Task: estimate the hybrid DFT (HSE06) result for Al8V [#139].
Answer: N(E) within ~0.2 eV of EF 0.399 states/eV per atom, spin polarisation near the Fermi level 0.03 % and maximum spin magnetic moment on a single atom 2.212 μ_B

Task: estimate the r2SCAN+rVV10 result for MgCaSb [#139] (under uniaxial strain of -2% in the [001] direction).
Answer: N(E) within ~0.2 eV of EF 0.212 states/eV per atom

Q: What does OFR2 give for Fe2TiScC [#123]?
A: The N(E) within ~0.2 eV of EF is 1.154 states/eV per atom.

Q: What does DFT-PBEsol give for Ta3Mo5 [Imm2] (+2% biaxial strain in the (100) plane, other dimensions held)?
A: The N(E) within ~0.2 eV of EF is 0.519 states/eV per atom and the average of the two in-plane principal stresses (tension taken as positive) is 11.11 GPa.